Calculated properties

crystal, symmetry, system, method, remark, result
CsLaSi4, "C222_1, no. 20", "K_{Cs} defect, 12.5% K", DFT (PBEsol), -, density of states within about 0.4 eV of the Fermi energy 0.320 states/eV per atom
Bi2Se, "P-3m1, no. 164", -, vdW-DF, doubtful, density of states within about 0.4 eV of the Fermi energy 0.453 states/eV per atom
C14 Laves phase NbFe2, -, -, DFT (PBEsol), doubtful, density of states within about 0.4 eV of the Fermi energy 1.298 states/eV per atom; spin polarisation of the electronic states near the Fermi level 1.54 %; largest atomic spin magnetic moment 0.965 Bohr magnetons
Sn4As3P, "Pm-3m, no. 221", "S_{As} defect, 1 in 12", DFT (PBEsol), -, density of states within about 0.4 eV of the Fermi energy 0.352 states/eV per atom
W2MoVS8, "P3m1, no. 156", "Sb_{S} defect (site 6 of 8), 3.12% Sb", r²SCAN+rVV10, -, density of states within about 0.4 eV of the Fermi energy 0.196 states/eV per atom; spin polarisation of the electronic states near the Fermi level -25.93 %; total magnetic moment per cell 3.728 Bohr magnetons; largest atomic spin magnetic moment 0.960 Bohr magnetons
half-Heusler MgCuSn, -, "neutral B_{i} defect, 24-atom cell", DFT-LDA, -, density of states within about 0.4 eV of the Fermi energy 0.313 states/eV per atom
FeNi6In, "P4/mmm, no. 123", -, DFT (PBEsol), -, density of states within about 0.4 eV of the Fermi energy 0.839 states/eV per atom; spin polarisation of the electronic states near the Fermi level -34.26 %; largest atomic spin magnetic moment 2.764 Bohr magnetons
trichromium silicide, "Pm-3n, no. 223", "Ga_{Si} defect, 1 in 8", DFT (PBE), -, density of states within about 0.4 eV of the Fermi energy 0.710 states/eV per atom
MoNbSe4, P-6m2, -, optB88-vdW, -, density of states within about 0.4 eV of the Fermi energy 0.400 states/eV per atom
CaBe2Ge2, "P4/nmm, no. 129", -, PBEsol+SOC, -, density of states within about 0.4 eV of the Fermi energy 0.161 states/eV per atom
LaRu3Si2, "P6/mmm, no. 191", -, DFT-LDA, doubtful, density of states within about 0.4 eV of the Fermi energy 0.857 states/eV per atom
MoAl5, P-1, -, DFT (PBE), -, density of states within about 0.4 eV of the Fermi energy 0.251 states/eV per atom
TiMoS2Te2, "P3m1, no. 156", "Ga_{Ti} defect, 1 in 4", PBE+D3(BJ), -, density of states within about 0.4 eV of the Fermi energy 0.324 states/eV per atom
SrPd2As2, "I4/mmm, no. 139", "La_{Sr} defect, 1 in 5", DFT (r2SCAN), -, density of states within about 0.4 eV of the Fermi energy 0.395 states/eV per atom
Hf2CSn MAX phase, -, -, DFT (PBEsol), -, density of states within about 0.4 eV of the Fermi energy 0.339 states/eV per atom
Zr2CN, "P4/mmm, no. 123", -, AM05, -, density of states within about 0.4 eV of the Fermi energy 0.253 states/eV per atom; ΔE_mix vs. Fm-3m ZrN and Fm-3m ZrC -45.43 meV/atom
WMoC2, "Pmm2, no. 25", -, DFT (PBEsol), -, density of states within about 0.4 eV of the Fermi energy 0.189 states/eV per atom
ZrTa2Ga9, "C2/m, no. 12", -, SCAN, -, density of states within about 0.4 eV of the Fermi energy 0.195 states/eV per atom
WMo7N8, "Pmm2, no. 25", "Sn_{Mo} defect (site 3 of 5), 1 in 14", DFT (r2SCAN), -, density of states within about 0.4 eV of the Fermi energy 0.374 states/eV per atom
HfNb2CN2, P-3m1, "Zr substituting for Nb, 25% Zr", WC, -, density of states within about 0.4 eV of the Fermi energy 0.328 states/eV per atom
In2CTe, "R3m, no. 160", "Sb_{Te} defect, 1 in 7", PBE+D4, -, density of states within about 0.4 eV of the Fermi energy 0.130 states/eV per atom
AuGaTe2, "P3m1, no. 156", "neutral V_{Te} defect (next to 1 Au and 3 Ga), 36-atom cell", DFT-LDA, -, density of states within about 0.4 eV of the Fermi energy 0.304 states/eV per atom
Nb3AsP2, "Imm2, no. 44", "Pb_{As} defect (site 2 of 2), 16.7% Pb", DFT (r2SCAN), -, density of states within about 0.4 eV of the Fermi energy 0.286 states/eV per atom
WMoN2, P3m1, -, DFT (PBE), -, density of states within about 0.4 eV of the Fermi energy 0.377 states/eV per atom
TaWCo6, "P-6m2, no. 187", "Ni_{Co} defect (site 2 of 2), 8.33% Ni", DFT (PBE), -, density of states within about 0.4 eV of the Fermi energy 0.841 states/eV per atom; spin polarisation of the electronic states near the Fermi level -16.59 %; total magnetic moment per cell 4.137 Bohr magnetons; largest atomic spin magnetic moment 0.497 Bohr magnetons
HfTaCN, "R3m, no. 160", "neutral C_{N} defect, 28-atom cell", DFT (r2SCAN), -, density of states within about 0.4 eV of the Fermi energy 0.262 states/eV per atom
PdNiGe2, Pmn21, -, DFT (PBE), -, density of states within about 0.4 eV of the Fermi energy 0.309 states/eV per atom
HfSn2, P6222, "Ti substituting for Hf, 16.7% Ti", DFT (PBE), -, density of states within about 0.4 eV of the Fermi energy 0.453 states/eV per atom
Hf4CN2, I-4m2, "neutral N vacancy (site 1 of 2), 35-atom cell", DFT (PBE), -, density of states within about 0.4 eV of the Fermi energy 0.490 states/eV per atom
Pd5CdAs, "P4/mmm, no. 123", "neutral Pd_{As} defect, 28-atom cell", DFT (PBEsol), -, density of states within about 0.4 eV of the Fermi energy 0.610 states/eV per atom
HgIn, "R-3m, no. 166", "Si_{In} defect, under +2.4% of biaxial strain in the (0001) plane, 12.5% Si", PBEsol+D3(BJ), -, density of states within about 0.4 eV of the Fermi energy 0.413 states/eV per atom
HfNbSnS6, "P3m1, no. 156", "P_{S} defect (site 5 of 6), 1 in 24", PBE+D3(BJ), -, density of states within about 0.4 eV of the Fermi energy 0.227 states/eV per atom